tetragonal Ga3Co2 [P4/mmm]; r²SCAN; maximum atomic magnetic moment μ_max 1.63 Bohr magnetons; saturation magnetization 0.00 T; abs(P(EF)) 0.00 %; energetic preference for ferromagnetism over the lowest-lying alternative ordering -9 meV per magnetic atom
tetragonal Al5Fe4 [P4/m]; r²SCAN; maximum atomic magnetic moment μ_max 2.18 Bohr magnetons; saturation magnetization 0.00 T; abs(P(EF)) 0.00 %; energetic preference for ferromagnetism over the lowest-lying alternative ordering -75 meV per magnetic atom
rhombohedral ReCr2SrO6 [R-3]; r2SCAN+U (remark: the magnetic order is undecided); maximum atomic magnetic moment μ_max 2.39 Bohr magnetons; saturation magnetization 0.26 T; energetic preference for ferromagnetism over the lowest-lying alternative ordering -89 meV per magnetic atom
orthorhombic Fe5Nb4Ge3 [Amm2]; r²SCAN (remark: the magnetic order is undecided); maximum atomic magnetic moment μ_max 2.52 Bohr magnetons; saturation magnetization 0.16 T; abs(P(EF)) 18 %; energetic preference for ferromagnetism over the lowest-lying alternative ordering -2.3 meV per magnetic atom
Sm4EuNi3C [P21/m]; r²SCAN (remark: 4f moments left out; the magnetic order is undecided); maximum atomic magnetic moment μ_max 6.74 Bohr magnetons; saturation magnetization 0.00 T; abs(P(EF)) 0.00 %; energetic preference for ferromagnetism over the lowest-lying alternative ordering -3 meV per magnetic atom
tetragonal ZnCuSrF7 [P42/mmc]; r²SCAN; maximum atomic magnetic moment μ_max 1.18 Bohr magnetons; saturation magnetization 0.00 T; energetic preference for ferromagnetism over the lowest-lying alternative ordering -7 meV per magnetic atom
tetragonal VTiI6 [P42/m]; r2SCAN+U+rVV10; maximum atomic magnetic moment μ_max 2.55 Bohr magnetons; saturation magnetization 0.00 T; energetic preference for ferromagnetism over the lowest-lying alternative ordering -11 meV per magnetic atom
cubic Sn3Mn8Nb4Ge [Pm-3m]; r²SCAN; maximum atomic magnetic moment μ_max 3.43 Bohr magnetons; saturation magnetization 0.99 T; abs(P(EF)) 31 %; energetic preference for ferromagnetism over the lowest-lying alternative ordering 153 meV per magnetic atom